Calculated properties

r2SCAN meta-GGA run on Si-terminated fluorite NiSi2(111) / 7 atomic planes of N-terminated rock-salt TiN(111) / Si-terminated fluorite NiSi2(111) junction, bottom-up layer order, 7:12:7 surface meshes in the common cell, largest strain 1.9%, in-plane misorientation of close-packed rows 11° between layers 1 and 2 and 11° between layers 2 and 3, crystal axes of the two leads aligned (remark: this method missed its lab check; an idealized interface) finished: adhesion work between TiN and the top NiSi2 = 2.05 J/m²
ωB97X-D3(BJ) run on gaseous Zn(OMe)⁻, singlet, anion of: methoxozinc finished: charge on the Zn atom from Hirshfeld population analysis (HPA) = -0.38 e, total Hirshfeld charge of the OCH₃ ligand = -0.62 e
DFT (PBEsol) run on P at the Σ5 (210)[001] symmetric tilt grain boundary in fcc Cu, one solute atom per 0.86 nm² (remark: only its sign in r2SCAN was checked against measurements) finished: effect of solute on work of separation, per solute atom, Rice-Wang (positive = cohesion-enhancing, negative = embrittling), without solute rearrangement to other surface sites = -0.50 eV
r²SCAN+rVV10 run on CrO2Cl2 adsorbed on α-cristobalite SiO2(101) with 4.9 single silanols per nm², coverage 0.61 per nm², intact finished: net Bader charge of the adsorbate = 0.00 e, ΔE_vac on adsorption = -0.03 eV